Calculated properties

CH3C(O)OOH + SiF2(OH)(GeH3) reaction yielding CH3COOH + SiF2(OH)(OGeH3) in water, 1 mol dm⁻³ in pure water, undissociated forms, no explicit solvent / DLPNO-CCSD(T)/CBS//B3LYP-D4 plus ωB97M-V/SMD solvation (remark: checked against only a few measurements) / ΔG_rxn at 25 °C: -482.0 kJ/mol